Calculations on Ga diffusion along the [12̄10] symmetric tilt boundary with a (101̄1) boundary plane in hcp Ru with r2SCAN meta-GGA (remark: this method missed its lab check) yield a migration energy of the Ga–vacancy pair on Ru sites along [12̄10] of 1.93 eV and a migration energy of the Ga–vacancy pair on Ru sites along [101̄2̄] of 2.61 eV.